Calculated properties

formula; space group; system; method; remark; result
HfS₄Zr; -; 2D form; WC; doubtful; conduction-band effective mass 0.49 m₀
SnSi5Ge6; Pm; +1.6% uniaxial strain along [100]; GLLB-SC; -; hole effective mass (harmonic mean over directions) 0.138 m₀